DFT results

According to HISS, the Fe_In-H complex near the amorphous Al2O3/bixbyite In2O3(001) interface (at a depth of 3.7 Å from interface 1 in bixbyite In2O3) (remark: one site in one model; the same calculation in HSE06 missed its lab check) has a transition level above valence band of bixbyite In2O3 (+1/0) of 2.93 eV.